DFT results

r2SCAN shifted to the HSE06 gap run on tetragonal LiCuBr2 (I-42d) finished: refractive index n (λ → ∞) = 1.84, clamped-ion dielectric permittivity ε(∞) = 3.38, RI at 589 nm = 1.88, birefringence Δn at long wavelengths = 0.011, birefringence value (Δn) at λ = 589 nm = 0.014, Vd = 28
r2SCAN run on Ta3Ga2C (P4132) finished: 5d-projected local density of states at the Fermi level per eV per tantalum atom = 0.37, 4s-projected local density of states at the Fermi level per eV per gallium atom = 0.018, 4p-projected local density of states at the Fermi level per eV per gallium atom = 0.073, 2p-projected local density of states at the Fermi level per eV per carbon atom = 0.056
r2SCAN run on tetragonal Ca2IrH5 (I4mm) finished: electron DOS mass mde = 1.0 m0, NC (300 K) = 2.6e+19 cm⁻³, energy of the next conduction band above the lowest one = 1.42 eV, effective hole mass = 1.3 m0, valence band DOS mass = 2.5 m0, VB effective density of states at room temperature = 9.7e+19 cm⁻³
r2SCAN+U run on trigonal MgNiMnF6 (P-31c) finished: main component Vzz of the EFG tensor at Mg = 0.41 ×10²¹ V/m², ηQ(Mg) = 0.00, magnitude of the Mg quadrupole coupling constant = 1.97 MHz, highest NQR transition frequency for Mg = 0.590 MHz, main component Vzz of the EFG tensor at Ni = 0.087 ×10²¹ V/m², ηQ(Ni) = 0.00
r2SCAN run on monoclinic EuYSi2O7 (C2) finished: VB effective density of states at room temperature = 2.9e+20 cm⁻³, ΔE to next VB (same spin) = 0.07 eV, separation of the valence-band edges of the two spin channels = 0.38 eV
r2SCAN+U run on FrZnCrF6 (Imma) finished: mean Bader atomic volume of francium = 40.3 Å³, mean Bader atomic volume of zinc = 8.4 Å³, mean Bader atomic volume of chromium = 7.4 Å³, mean Bader atomic volume of fluorine = 14.0 Å³
HSE06 run on monoclinic K2GeTeS2 (C2/m) finished: computed band gap Eg = 2.17 eV
r2SCAN+U run on triclinic Li3MnV4O12 (P1) finished: mean Bader atomic volume of lithium = 3.5 Å³, mean Bader atomic volume of manganese = 9.6 Å³, mean Bader atomic volume of vanadium = 7.7 Å³, mean Bader atomic volume of oxygen = 16.2 Å³
r2SCAN run on tetragonal La2Sc2Ge2O (I4/mmm) finished: free-carrier plasma frequency = 2.11 eV, root-mean-square Fermi velocity = 3.02 ×10⁵ m/s, λ × ρ0 = 36.5 ×10⁻¹⁶ Ω m², minimum plasma energy ħω_p = 1.55 eV, maximum plasma frequency = 2.33 eV, resistivity–mean free path product along the best axis = 31.2 ×10⁻¹⁶ Ω m²
r2SCAN run on rhombohedral Y8SiSe3S4 (R-3m) finished: hyperbolic spectral bandwidth Δ(ħω) = 0.00 eV, average imaginary part of the interband relative permittivity (800–2500 nm) = 21
r2SCAN+rVV10 run on tetragonal Ba2SrSbN (P4/mmm) finished: main component Vzz of the EFG tensor at Ba = -30.7 ×10²¹ V/m², ηQ(Ba) = 0.02, magnitude of the Ba quadrupole coupling constant = 175 MHz, highest NQR transition frequency for Ba = 87.5 MHz, main component Vzz of the EFG tensor at Sr = -21.7 ×10²¹ V/m², ηQ(Sr) = 0.00
HSE06 run on monoclinic Li3PrPm2Te6 (C2/m) (remark: 4f levels left out) finished: computed smallest valence-to-conduction band separation at the same k-point = 2.02 eV, computed SOC-corrected band gap = 1.08 eV, computed minimum direct band gap with spin-orbit coupling = 1.96 eV
r2SCAN run on monoclinic Li3Pu2ZrS6 (C2/m) finished: mean atoms-in-molecules (AIM) charge on Li = 0.91 e, mean atoms-in-molecules (AIM) charge on Pu = 1.71 e, mean atoms-in-molecules (AIM) charge on Zr = 2.08 e, mean atoms-in-molecules (AIM) charge on S = -1.37 e
r2SCAN run on BaSrZn2Ge2 (P-3m1) finished: free-carrier plasma frequency = 1.73 eV, root-mean-square Fermi velocity = 4.12 ×10⁵ m/s, λ × ρ0 = 76.7 ×10⁻¹⁶ Ω m², minimum plasma energy ħω_p = 0.90 eV, maximum plasma frequency = 2.02 eV, resistivity–mean free path product along the best axis = 59.4 ×10⁻¹⁶ Ω m²
r2SCAN run on Rh6In3Sn2B2 (P-62m) finished: volume per atom = 16.1 A^3/atom
r2SCAN shifted to the HSE06 gap run on trigonal LiAgRuCl6 (P-31c) finished: refractive index n (λ → ∞) = 2.54, clamped-ion dielectric permittivity ε(∞) = 6.44, RI at 589 nm = 2.62, birefringence Δn at long wavelengths = 0.248, birefringence value (Δn) at λ = 589 nm = 1.588, threshold energy for direct absorption of 1 per micrometer = 1.44 eV
r2SCAN run on monoclinic Mg2Ag3Ga (P2/m) finished: 4d-projected local density of states at the Fermi level per eV per silver atom = 0.038, 4s-projected local density of states at the Fermi level per eV per gallium atom = 0.14, 4p-projected local density of states at the Fermi level per eV per gallium atom = 0.44
r2SCAN run on AuTi5N4 (R-3m) finished: bare intraband plasma frequency ħω_p = 3.92 eV, minimum Drude plasma frequency over polarization directions = 2.81 eV, lowest plasmon energy ħω_pl = 12.62 eV, quasi-static Q_LSPR (−ε1/ε2) at 633 nm = 0.93, solar absorptivity of the opaque material = 34 %, T_vis of a 10 nm film = 37 %
r2SCAN+rVV10 run on monoclinic NaRaTaSe4 (P21/m) finished: energy above the convex hull = 11 meV atom⁻¹, crystal binding energy relative to isolated atoms = 4.54 eV/atom, mass per unit volume = 5.72 g/cm3, ΔEf with SOC = -1.398 eV/atom
r2SCAN run on rhombohedral Cu2ZnSi (R-3m) finished: 400–700 nm absorption cross section per volume of a sphere in water in the small-particle limit = 9.7 μm²/μm³, 700–1350 nm absorption cross section per volume of a sphere in water in the small-particle limit = 3.1 μm²/μm³
r2SCAN run on monoclinic Ca8InSn2 (C2/m) finished: N(EF) with SOC = 0.46 per eV per atom
r2SCAN run on eta-carbide W4Co2C finished: mean Bader atomic volume of tungsten = 14.3 Å³, mean Bader atomic volume of cobalt = 11.2 Å³, mean Bader atomic volume of carbon = 9.4 Å³
r2SCAN run on tetragonal Ag2AuAl (I4/mmm) finished: interband imaginary permittivity ε″ at 3 eV = 4.8, interband imaginary permittivity ε″ at 5 eV = 4.2
r2SCAN run on orthorhombic LaCo8P5 (Pmmn) finished: free-carrier plasma frequency = 1.39 eV, root-mean-square Fermi velocity = 1.52 ×10⁵ m/s, λ × ρ0 = 43.4 ×10⁻¹⁶ Ω m², minimum plasma energy ħω_p = 0.38 eV, maximum plasma frequency = 2.05 eV, resistivity–mean free path product along the best axis = 21.1 ×10⁻¹⁶ Ω m²
r2SCAN run on orthorhombic TaPd5Pt6 (Immm) finished: computed band gap Eg = 0.00 eV
r2SCAN run on tetragonal NaSr2YF8 (I-4m2) finished: electron effective mass = 0.56 m0
r2SCAN run on hexagonal LaSc2Ga6 (P6/mmm) finished: shear modulus of elasticity = 51.3 GPa, elastic modulus = 127 GPa, Poisson's coefficient ν = 0.23, mass per unit volume = 5.82 g/cm3, bulk modulus = 75.5 GPa, Ranganathan–Ostoja-Starzewski anisotropy index = 0.33
r2SCAN run on Ba2Zn3In4Ga (P-4m2) finished: density of states at the Fermi energy = 0.34 per eV per atom
r2SCAN+rVV10 run on rhombohedral Y8CTe3S3 (R-3m) finished: volume per atom = 25.4 A^3/atom
r2SCAN run on CsTc(PO4)2 (R-3) finished: m(Tc) = 1.19 μB
r2SCAN run on tetragonal MgGaAlS4 (I-4) finished: r²SCAN bandgap excluding SOC = 3.65 eV
r2SCAN run on Pd6AuZn2 (P42/mnm) (remark: metallic, and in good metals electrons carry most of the heat) finished: B/G = 3.85, longitudinal sound velocity vL = 4.34 km s⁻¹, speed of sound (transverse waves) = 1.91 km s⁻¹, mean acoustic wave velocity = 2.15 km s⁻¹, T_Debye = 261 K, κL,min = 0.75 W m⁻¹ K⁻¹